At the PET-MAD-S 1.6+D3(BJ) (machine-learned potential) level, As4P3Br3 (Cm) shows a lowest optical-branch frequency at the BZ center (negative for an imaginary mode) of 26.04 cm^-1.

According to DFT (r2SCAN), YCuAs2 (No. 129) has a density of electronic states g(E) within roughly 0.4 eV on either side of the Fermi level of 0.230 states/eV per atom.

According to DFT (LDA), WGeSi (No. 107) has a formation energy from the elements of -0.20 eV atom⁻¹.

At the DFT-PBE level, a free-standing 2D crystal of TaSnS2Se2 (No. 6) (2-layer) shows a workfunction of 5.47 eV.

At the PBE+D3(BJ) level, a neutral molybdenum monovacancy (V_Mo) (site 1 of 2) in ordered W0.25Mo0.75Se2 (No. 187) (36-atom supercell) (remark: doubtful: the moment doesn't fit the electron count, so bands are partly filled on this k-mesh) shows a total spin moment ms of the cell of 0.721 μ_B and a highest spin moment of any atom of 0.108 μ_B.

At the r2SCAN+SOC level, the (11-20) surface of AuPdSn2 (P-3m1) (6.3 Å film) (remark: doubtful: it includes the strain energy of another functional's geometry) shows a surface energy γ of 0.86 J/m^2.

According to DFT (r2SCAN), Sn4S3O5 (No. 1) (remark: doubtful: it includes the strain energy of another functional's geometry) has a mixing enthalpy with respect to Pbcn SnO2 and Pbcn SnS2 of 201.8 meV atom⁻¹.

According to PBE0@PBE, the (11-20) surface of LiAgCl2 (No. 166) (7.4 Å slab) has a computed minimum direct band gap of 4.958 eV.

At the PBE+D3(BJ) level, a sheet of SnMoS4 (Cm) (2 layers) shows a density of electronic states g(E) within roughly 0.2 eV on either side of the Fermi level of 0.339 states/eV per atom.

At the DFT-PBE level, AlGa2Nb3N8 (No. 6) shows a V/N of 14.1 Å³ per atom.

At the DFT-PBE level, a neutral silicon-on-titanium antisite defect (Si_Ti) (site 1 of 3) in NbTi3Si4 (No. 47) (32-atom supercell) shows a density of electronic states g(E) within roughly 0.4 eV on either side of the Fermi level of 0.564 states/eV per atom.

At the rev-vdW-DF2 level, the (11-20) surface of η-Hf3N2 (R-3m) (8.0 Å film) (remark: doubtful: it includes the strain energy of another functional's geometry) shows a surface energy γ of 2.82 J/m^2.

At the DFT-PBE level, a neutral Au-on-Cu antisite in L10 AuCu (P4/mmm) (32-atom cell, Au-rich) shows a ΔEf of 0.19 eV.

At the DFT-PBE level, Ti2Ni2SiGe (No. 31) shows a formation energy from the elements of -0.76 eV atom⁻¹.

At the DFT-PBE level, a free-standing 2D crystal of B2PN shows a largest normal-mode wavenumber at the simulation cell's Brillouin-zone center of 1230 cm^-1.

According to PET-MAD-S 1.6 (machine-learned potential), the (110) surface of ordered Cs0.25K0.75 (No. 123) (7.6 Å slab) has a surface energy γ of 0.08 J/m^2.